DFT results

4H-SiC [P63mc], F on C's site next to Mg on Si's site, 4H polytype, charge +1, Cs symmetry | PBEsol at r2SCAN's lattice (remark: may depend on the cell's size and k-points) | mean distance from Mg to 3 C neighbours (for the defect's Mg) 2.059 Å | bond length F-Si (the shortest at the defect) 1.977 Å